Simulation summary

Within r2SCAN shifted to the HSE06 gap, SrLa4Al4TiO15 (Cmmm) is found to have a n(0) of 2.05, an ε_∞ of 4.21, an optical constant n at 589 nm of 2.09, a Δn (long-wavelength limit) of 0.011, an optical birefringence at 589 nm of 0.013 and an Abbe value of 37.
KAsSeO6 (P312) was studied in r2SCAN shifted to the HSE06 gap, where its n(0) equals 1.75, its ε_∞ equals 3.07, its optical constant n at 589 nm equals 1.78, its Δn (long-wavelength limit) equals 0.083, its optical birefringence at 589 nm equals 0.091 and its Abbe value equals 45.